First-principles data

According to r2SCAN, PdZnInGa (Cm) has an electric field gradient Vzz at Ga of -4.27 ×10²¹ V/m², an EFG asymmetry (Ga) of 0.76, a Ga quadrupolar coupling magnitude of 17.6 MHz and a max. NQR freq. (Ga) of 9.63 MHz.